DFT results

With r2SCAN+rVV10, we obtain for a C atom (bonded to 2 H, C and Al, and to Ir of the surface) of intact adsorbed AlEt3 on bare Ir(111) surface (θ = 0.98 nm⁻²) (remark: partly dissociated, with a bond stretched by over 18%) a minimum C–H bond length of 1.10 Å, a longest C–H bond length of 1.11 Å, a bond distance R(C–C) of 1.52 Å, a d_C-Al of 2.36 Å, a d(C–Ir_surf) of 2.19 Å and a Δz above the uppermost heavy atom of the adsorbate-free surface of 2.3 Å.